Calculated properties

COH_ads → CO_ads + H_ads on silicon-terminated TiSi$_{2}$(111) with the C54 structure by rev-vdW-DF2 (remark: this method missed its lab check) => energy barrier for the surface reaction from the adsorbed initial state 0.56 eV
CHOH* → HCO* + H* on Ni(111) by optB88-vdW//rev-vdW-DF2 (remark: the same calculation in rev-vdW-DF2 missed its lab check) => energy barrier for the surface reaction from the adsorbed initial state 0.71 eV
reaction Ru(tmm)* → Ru(CH2C(CH)CH2)* + H* on Ru(10-15), tmm: trimethylenemethane by RPBE//rev-vdW-DF2 => energy barrier for the surface reaction from the adsorbed initial state 0.86 eV
SiI(a) → I(a) + Si(a) dissociation step on the Cu(111) facet by rev-vdW-DF2 (remark: this method missed its lab check; the saddle is mainly another motion than the bond's breaking) => energy barrier for the surface reaction from the adsorbed initial state 0.21 eV
reaction Si2H6* → 2 SiH3* on Mo/Si-terminated tetragonal MoSi2(110) by rev-vdW-DF2 (remark: this method missed its lab check; an adsorbate has partly split; it probably has a faster way to split) => energy barrier for the surface reaction from the adsorbed initial state 0.39 eV
the reaction CH2N* → HCN* + H* on Al-terminated Al3Ti(110) by optB88-vdW//rev-vdW-DF2 (remark: the same calculation in rev-vdW-DF2 missed its lab check) => energy barrier for the surface reaction from the adsorbed initial state 1.16 eV
CH$_{2}$C(CH)CH$_{2}$* → CH$_{2}$C(C)CH$_{2}$* + H* on Mo(111) by RPBE//rev-vdW-DF2 => energy barrier for the surface reaction from the adsorbed initial state 0.47 eV
the reaction Rh(CH2CHCH2)* → Rh* + CH2CHCH2* on Rh(111) by rev-vdW-DF2 (remark: this method missed its lab check) => energy barrier for the surface reaction from the adsorbed initial state 0.38 eV
the reaction Ir(EtCp)(cod)* → Ir(cyclo[CCH2CH2CHCHCH2CH2CH])(EtCp)* + H* on Ir(211), cod: 1,5-cyclooctadiene by RPBE//rev-vdW-DF2 (remark: the top lies below the separated reactants or products) => energy barrier for the surface reaction from the adsorbed initial state -0.08 eV, TS energy vs. gas-phase reactant -0.70 eV
formation of SiH$_{3}$* and iPr-amd* from SiH$_{3}$N(C(CH$_{3}$)(NCH(CH$_{3}$)$_{2}$))(CH(CH$_{3}$)$_{2}$)* on the NiSi(111) surface terminated by Ni and Si atoms, iPr-amd: N,N'-diisopropylacetamidinate by r2SCAN+rVV10//rev-vdW-DF2 (remark: the same calculation in rev-vdW-DF2 missed its lab check) => energy barrier for the surface reaction from the adsorbed initial state 0.79 eV, TS energy vs. gas-phase reactant -0.76 eV
the reaction Al(N(CH3)2)2(iPr-amd)* → Al(N(CH3)2)(iPr-amd)* + N(CH3)2* on Al/Ni-terminated NiAl(110), iPr-amd: N,N'-diisopropylacetamidinate by RPBE//rev-vdW-DF2 (remark: the reactant is unbound in this method, so this means little) => energy barrier for the surface reaction from the adsorbed initial state 0.41 eV
reaction Sc(acac)* → Sc(CH3C(O)CHC(CH2)O)* + H* on Sc/Si-terminated ScSi(010) (axes c < a < b), acac: acetylacetonate by rev-vdW-DF2 (remark: this method missed its lab check; the program warned about an electronic state; the barrier may be too low, as DFT didn't follow the whole path) => energy barrier for the surface reaction from the adsorbed initial state 0.80 eV
surface reaction CH$_{3}$NC* → CH$_{2}$NC* + H* on the Si-terminated MnP-type RhSi(011) surface (axes b < a < c) by r2SCAN+rVV10//rev-vdW-DF2 (remark: the same calculation in rev-vdW-DF2 missed its lab check) => energy barrier for the surface reaction from the adsorbed initial state 1.31 eV
surface reaction CH$_{3}$NCCH$_{2}$* → CH$_{2}$CNCH$_{2}$* + H* on the Si-terminated IrSi(011) surface (axes b < a < c) by r2SCAN+rVV10//rev-vdW-DF2 (remark: the same calculation in rev-vdW-DF2 missed its lab check) => energy barrier for the surface reaction from the adsorbed initial state 1.65 eV, TS energy vs. gas-phase reactant -1.43 eV
C$_{2}$H$_{6}$* dissociation to C$_{2}$H$_{5}$* + H* on the Al$_{3}$Sc(111) surface exposing both Al and Sc by r2SCAN+rVV10//rev-vdW-DF2 (remark: the same calculation in rev-vdW-DF2 missed its lab check) => energy barrier for the surface reaction from the adsorbed initial state 1.38 eV, TS energy vs. gas-phase reactant 1.06 eV
the reaction NiCp(NO)* → Ni(NO)* + (Cp)* on Si-terminated NiSi2(111) by r2SCAN+rVV10//rev-vdW-DF2 (remark: the same calculation in rev-vdW-DF2 missed its lab check) => energy barrier for the surface reaction from the adsorbed initial state 0.38 eV, TS energy vs. gas-phase reactant -1.46 eV
CH$_{3}$Cl* → CH$_{3}$* + Cl* on the Mo/N-terminated β-Mo$_{2}$N(001) surface by r2SCAN+rVV10//rev-vdW-DF2 (remark: the same calculation in rev-vdW-DF2 missed its lab check; may include the slab's own magnetism) => energy barrier for the surface reaction from the adsorbed initial state 0.29 eV, TS energy vs. gas-phase reactant -0.56 eV
Rh(CH$_{2}$CHCH$_{2}$)$_{2}$* → Rh(CH$_{2}$CHCH$_{2}$)* + CH$_{2}$CHCH$_{2}$* on Al/Rh-terminated RhAl(110) by optB88-vdW//rev-vdW-DF2 (remark: the same calculation in rev-vdW-DF2 missed its lab check) => energy barrier for the surface reaction from the adsorbed initial state 0.51 eV
the reaction SiI3N(C(CH3)(NCH(CH3)2))(CH(CH3)2)* → SiI2N(C(CH3)(NCH(CH3)2))(CH(CH3)2)* + I* on Ni-terminated δ-Ni2Si(100) (axes b < a < c) by r2SCAN+rVV10//rev-vdW-DF2 (remark: the same calculation in rev-vdW-DF2 missed its lab check; a lower, chelated state may have been missed; further bonds break past the saddle) => energy barrier for the surface reaction from the adsorbed initial state 0.15 eV
the reaction Ti(N(CH3)2)2Cl2* → Ti(N(CH3)2)2Cl* + Cl* on Al-terminated γ-TiAl(110) by optB88-vdW//rev-vdW-DF2 (remark: the same calculation in rev-vdW-DF2 missed its lab check) => energy barrier for the surface reaction from the adsorbed initial state 0.56 eV, TS energy vs. gas-phase reactant -1.84 eV
dissociation of adsorbed Ta(HF)(NH)F to adsorbed Ta(NH)F and HF on N-terminated ε-TaN(10-11) by rev-vdW-DF2 (remark: this method missed its lab check; freeing the products takes more than this barrier; a reactant or product has no intact minimum) => energy barrier for the surface reaction from the adsorbed initial state 0.37 eV
the reaction CH3CCH* → CH2CCH* + H* on Al/Ir-terminated IrAl(110) by RPBE//rev-vdW-DF2 => energy barrier for the surface reaction from the adsorbed initial state 1.22 eV, TS energy vs. gas-phase reactant -0.60 eV
the reaction AlH(CH3)2* → Al(CH3)2* + H* on Al-terminated θ-CuAl2(001) precovered with 21.9 Cu per nm², 1.46 nm² cell by RPBE//rev-vdW-DF2 (remark: the surface itself rearranges; the layer rearranges into a lower form than its reference; it may split as it lands; the layer has a lower arrangement that the search missed; the barrier may be too high, as the path starts above the reactants' lowest state; counts from the reactant's rearranged layer; the layer is metastable; the top lies below the separated reactants or products) => energy barrier for the surface reaction from the adsorbed initial state 0.86 eV
reaction Zr(CH3)(Cp)* → Zr(Cp)* + CH3* on Si-terminated ZrSi2(021) (axes c < a < b) by r2SCAN+rVV10//rev-vdW-DF2 (remark: the same calculation in rev-vdW-DF2 missed its lab check) => energy barrier for the surface reaction from the adsorbed initial state 0.15 eV